Calculated properties

When K₄LiCuAsSb in Cm is calculated with DFT-PBEsol (remark: doubtful), the hole conductivity effective mass (directional harmonic mean) is 1.648 mₑ.

When GaAl₂PSb₂ in Imm2 is calculated with r2SCAN+D3(BJ)-ATM+SOC, the hole conductivity effective mass (directional harmonic mean) is 0.185 mₑ.

When ZrSe2I2 in P-1 is calculated with GLLB-SC, the hole conductivity effective mass (directional harmonic mean) is 1.241 mₑ.

When GaS in C2/m is calculated with GLLB-SC, the hole conductivity effective mass (directional harmonic mean) is 1.097 mₑ.

When AgAuAl₂O₄ in C2/m is calculated with DFT-PBEsol, the hole conductivity effective mass (directional harmonic mean) is 0.466 mₑ and the formation energy referenced to the P63/mmc phases of AgAlO₂ and AuAlO₂ is -14.42 meV per atom.

When Tl3GaS4 in I422 is calculated with DFT-r2SCAN, the hole conductivity effective mass (directional harmonic mean) is 0.513 mₑ.

We ran r2SCAN+rVV10 on magnesium metagermanate in P2₁/m and found that its hole conductivity effective mass (directional harmonic mean) is 3.114 mₑ.

We ran rev-vdW-DF2 on a sheet of W₂MoS₄Te₂ in Cm (1-layer) and found that its hole conductivity effective mass (directional harmonic mean) is 8.313 mₑ.

We ran HLE17 on Be2Sn2PAs3 in C2 and found that its hole conductivity effective mass (directional harmonic mean) is 0.212 mₑ.

We ran DFT-PBEsol on Tl₂PtCl₄Br₂ in I4/mmm and found that its hole conductivity effective mass (directional harmonic mean) is 1.008 mₑ.

We ran WC on thallium hexafluorogermanate in Fm-3m and found that its hole conductivity effective mass (directional harmonic mean) is 1.226 mₑ.

When sodium zinc arsenate in I-4 is calculated with DFT-PBEsol (remark: doubtful), the hole conductivity effective mass (directional harmonic mean) is 2.962 mₑ.

We ran GLLB-SC on a sheet of cobalt trichloride in C2/m (1-layer) and found that its hole conductivity effective mass (directional harmonic mean) is 4.381 mₑ.

When a sheet of SnPS₃ in R-3 (thickness of 2 layers) is calculated with rev-vdW-DF2, the hole conductivity effective mass (directional harmonic mean) is 0.522 mₑ.

We ran r2SCAN+D3(BJ) on LiH₃O₂ in C2/m (remark: doubtful) and found that its hole conductivity effective mass (directional harmonic mean) is 3.193 mₑ.

When Sr₂AuN in R-3m is calculated with DFT-r2SCAN (remark: doubtful), the hole conductivity effective mass (directional harmonic mean) is 1.663 mₑ.